Simulation summary

tetragonal CrMn2GaN (P4/mmm) was studied in LDA, where its N(E) within ~0.2 eV of EF equals 0.946 states/eV per atom, its spin polarization near EF equals 4.61 % and its largest on-site spin moment equals 1.017 μ_B.